DFT results

Crystal; Space group; Case; Functional; Remark; Result
gaseous SiCl2(NHtBu); -; name: (tert-butylamido)dichlorosilicon; binary-encounter-Bethe (BEB) theory on Hartree-Fock orbitals with an ωB97M-V threshold; not checked against measurements; "peak electron-impact TICS 21.1 Å²; electron energy at the peak of the ionisation cross section 74 eV"
CoSi2; Fm-3m, cubic; cubic fluorite, constant equitriaxial tension of 2 GPa plus stretching along [111], other σ components relaxed, Δσ and Δε taken from the equitriaxial state; DFT (r2SCAN); the structure may change to another form before the highest stress; "transverse strain perpendicular to the loading direction and to [1-10] at 9.4% tensile strain -2.8 %; transverse strain perpendicular to the loading direction and to [1-10] at 10% tensile strain -3.0 %; transverse strain perpendicular to the loading direction and to [1-10] at 12.5% tensile strain -3.5 %; transverse strain perpendicular to the loading direction and to [1-10] at 15% tensile strain -3.9 %; transverse strain perpendicular to the loading direction and to [1-10] at 17.5% tensile strain -4.2 %; transverse strain perpendicular to the loading direction and to [1-10] at 20% tensile strain -4.5 %"
Zr(OEt)4 adsorbed on α-cristobalite SiO2(101) with 4.9 single silanols per nm²; -; 0.61 intact molecules per nm²; rev-vdW-DF2//r²SCAN+rVV10; "the same calculation in r2SCAN+rVV10 missed its lab check; counts from the monomer, though the vapour can be largely dimers"; E_ads (negative for stable adsorption) -1.33 eV
amorphous Al2O3 with 7.2 F atoms/nm²; -; "band of the Al-F stretch of F bonded to Al (the lower in wavenumber of 2 such; 2 modes per cell), 1.1 nm² supercell"; r²SCAN+rVV10; one small patch, and a learned potential made the glass; "mean bond length ⟨r⟩ of the stretching bonds 1.658 Å; Cartesian harmonic force constant k coupling the two atoms along their bond 25.5 eV/Å²"
TiN; Fm-3m, cubic; freestanding 0.48-nm-diameter nanowire oriented along the [111] direction, 14 atoms/cell, cell formula Ti7N7; DFT (r2SCAN); magnetic here, unlike the bulk, perhaps spuriously; "mean bond-length relaxation (d_relaxed − d_ideal)/d_ideal from the ideal cut -6.8 %; maximum transverse internuclear separation d_max in the wire 3.2 Å"
P at the Σ3 STGB (boundary plane (111), tilt axis [1-10]) in bcc W; -; interstitial solute, N/A = 1.44 nm⁻²; PBEsol + Landauer transport; "the same calculation in r2SCAN missed its lab check on pure metals' clean boundaries; the functionals differ widely on the added resistance; may not be converged"; "solute-induced increase in specific grain boundary resistance -0.080 fΩ m²; area-specific resistance 1.33 fΩ m²; average electron reflection coefficient 55.2 %; G/A (Landauer) 0.4163 ×10¹⁵ S/m²"
elementary step CCHO* + O* → CCO* + OH* on Mo(321); -; -; harmonic transition-state theory on optB88-vdW//rev-vdW-DF2; the same calculation in rev-vdW-DF2 missed its lab check on barriers; "log10 of the forward reaction rate per site in s⁻¹ at unit coverages and 200 °C -3.3; log10 of the forward reaction rate per site in s⁻¹ at unit coverages and 300 °C -0.4; log10 of the forward reaction rate per site in s⁻¹ at unit coverages and 400 °C 1.6; log10 kb (s⁻¹ per site, unit coverages) at 300 °C 5.0"
single Ga impurity atom in a bond-switched amorphous SiO2 network at ordinary density; -; in the +3 charge state, mean over the most stable site of each cell; DFT (r2SCAN); the glass is a bond-switching model; "net atomic charge of Ga from Bader analysis 2.04 e; spin moment of the whole cell (N↑ − N↓) 0 Bohr magnetons"
SiO2 on Si3N4 (model 2); -; "N atom (bonded to 3 Si at 1.73 to 1.77 Å; 3.2 Å from the defect's centre; 5.2 Å into the amorphous Si3N4 from the interface) at a Si dangling bond (backed by three N) (charge -1; 5.4 Å into the amorphous Si3N4 from the interface) in a stack"; r²SCAN ΔSCF on HSE06 geometries; "atoms' shifts narrowly missed their lab check; one small model of the interface; the defect has rebonded away from its first site"; N 1s BE shift vs. the same atom without the defect -0.22 eV
gaseous In(NMe2)⁺; -; doublet, cation of: (dimethylamido)indium; ωB97X-D3(BJ); -; ZPVE 2.156 eV
clean Si(001)-(2×1) surface, εxx = εyy = +1.5%; -; reaction SiH2Cl2(g) → SiHCl2* + H* (dissociative adsorption) at the two atoms of one dimer (bare Si and bare Si), surface cell area 2.44 nm²; r²SCAN+rVV10; -; "Si-Si bond length of the newly formed bond in the product 2.32 Å; H-Si bond length of the newly formed bond in the product 1.49 Å"
clean Si(001)-(2×1) surface, εxx = εyy = −1.5%; -; reaction Sb (adatom) + Si (top layer) → Sb (top layer) + Si (adatom) (incorporation of an adatom), surface cell area 2.29 nm²; rev-vdW-DF2//r²SCAN+rVV10; not checked against measurements; incorporation energy, with negative values meaning that incorporation is favored -0.28 eV
dissociation of adsorbed PO into adsorbed O and P on Co/Si-terminated CoSi(100); -; -; rev-vdW-DF2; -; "dTS(O-P), breaking bond 2.53 Å; ν_imag of the transition state (magnitude, slab frozen) 112 cm^-1; Bader charge on the adsorbate in the transition state (net) -1.40 e; zero-point vibrational energy correction to the forward reaction barrier -0.02 eV"
ZrO2 (amorphous); -; reaction Zr-O + HCl → Zr-Cl + H-O of one molecule with one Zr-O bond, single representative site, initially r(Zr–O) = 2.02 Å, 7 O on the attacked Zr, 3 Zr on the leaving O, angles to the bond 107°/145°, final state (FS); r²SCAN+rVV10; "a learned potential made the glass; other bonds change too; the molecule falls apart with no barrier; the attacked bond doesn't fully break"; "attacked-Zr Bader charge 2.64 e; q_Bader(leaving O) -1.32 e; partial charge (Bader) on the molecule's Cl -0.70 e; q_Bader(transferred H) 0.64 e"
L12 Al3Sc; -; substitutional Hf on the Sc site (Hf_Sc); RPBE; not checked against measurements; "relaxation volume -1.6 Å^3; rate of change of formation energy with (001) in-plane biaxial tensile strain 13 meV/%; dE_f/dε (uniaxial stress ∥ [100], tensile ε > 0) 5 meV/%"
gas-phase NiCl2(OH2) fragmentation yielding NiCl2 and H2O; -; -; PBE0-D3(BJ)//ωB97X-D3(BJ); not checked against measurements; dissociation energy at 0 K 0.73 eV